Computed values

K3Cd3OCl8 (space group P1, triclinic), distant dopant pair
functional: DFT (r2SCAN)
net spin magnetic moment per cell: 1.999 μ_B
largest on-site spin moment: 0.728 μ_B